Simulation summary

compound  theory  remark  result
film of Co(110) (Fm-3m) on CdSnAs2(110) (I-42d)  r²SCAN+rVV10  -  shortest interfacial contact distance 2.40 angstrom; interfacial dipole 0.0514 eV
Mg(10-10)/1L-MoSi2N4 contact  r²SCAN+rVV10  -  unrelaxed interfacial cleavage energy 0.243 J/m^2; vertical distance between the monolayer and the surface 3.39 angstrom; work function Φ of the contact 3.68 eV; E_vac(with sheet) − E_vac(without sheet) -0.131 eV
Co(0001) on Ga2O3(01−12) (corundum structure)  r²SCAN+rVV10  this method failed a lab check: a work of adhesion's change between two substrates  interface separation energy 1.83 J/m^2; adhesion energy Wad (capped at twice the metal's surface energy) 1.83 J/m^2; Young–Dupré contact angle 106 °
film of Ba2BiSbO6(01-12) (R-3) on NbFeSb(100) (F-43m), coincidence cell 3  r²SCAN+rVV10  -  shortest interfacial contact distance 1.80 angstrom
BeO(10−10)/Rh(001) interface  r²SCAN+rVV10  this method failed a lab check: a work of adhesion's change between two substrates  interface separation energy 1.05 J/m^2; adhesion energy Wad (capped at twice the metal's surface energy) 1.05 J/m^2; Young–Dupré contact angle 131 °
film of GeTe(100) (Fm-3m) on CaSe(100) (Fm-3m)  r²SCAN+rVV10  -  work of separation per unit area 0.669 J/m^2; shortest interfacial contact distance 3.04 angstrom; interfacial dipole 0.722 eV
ZnGa2O4(001)/Ag(111) interface  r²SCAN+rVV10  -  interface distance d_int 1.84 angstrom
film of CaS(100) (Fm-3m) on LaOF(001) (P4/nmm), coincidence cell 2  r²SCAN+rVV10  -  work of separation per unit area 0.999 J/m^2; shortest interfacial contact distance 2.18 angstrom; interfacial dipole 0.154 eV
CdTe(110) (F-43m) contacted by TbMg(110) (Pm-3m)  r²SCAN+rVV10 with HSE06 band edges  this method failed a lab check: a barrier's change between two metals on one substrate; 4f levels left out  Schottky barrier height for electrons 0.0769 eV; Schottky barrier height for holes 1.21 eV
Th3N4(0001) (R-3m) contacted by ScPt3(100) (Pm-3m)  r²SCAN+rVV10 with HSE06 band edges  this method failed a lab check: a barrier's change between two metals on one substrate  Schottky barrier height for electrons 1.51 eV; Schottky barrier height for holes 0.727 eV
P63/mmc Mg(10-10) on P6/mmm ThNi2(10-11)  r²SCAN+rVV10  -  work of separation per unit area 2.24 J/m^2; shortest interfacial contact distance 2.51 angstrom; contact potential difference Φ(Mg) − Φ(ThNi2) 0.290 eV
film of TiSi2(001) (Fddd) on CaMg2As2(10-11) (P-3m1)  r²SCAN+rVV10  this method failed a lab check: work of separation  work of separation per unit area 1.05 J/m^2
film of CrB4(001) (Pnnm) on LaAlO3(0001) (R-3c)  r²SCAN+rVV10  this method failed a lab check: work of separation  work of separation per unit area 1.68 J/m^2
P63/mmc MoS2(0001) on P63/mmc MoSe2(0001), fit 2  r²SCAN+rVV10  -  work of separation per unit area 0.310 J/m^2; shortest interfacial contact distance 3.43 angstrom; interfacial dipole 0.104 eV
I4/mmm TiH2(101) on Ima2 Ca2Al2O5(110)  r²SCAN+rVV10  this method failed a lab check: work of separation  work of separation per unit area 0.992 J/m^2
film of YIr2(111) (Fd-3m) on NbSe2(0001) (P6_3/mmc)  r²SCAN+rVV10  -  work of separation per unit area 2.40 J/m^2; shortest interfacial contact distance 2.32 angstrom; contact potential difference Φ(YIr2) − Φ(NbSe2) -2.26 eV